First-principles data

compound & symmetry & system & theory & remark & highest stable charge q [e] & q$_{min}$ (lowest stable charge state) [e] \\
\hline
ordered inverse spinel Zn$_2$SnO$_4$ & P4$_1$22, no. 91 & Na$_\text{i}$ defect & r²SCAN with HSE06 band edges & a lower state may be missing & 1 & 0.00 \\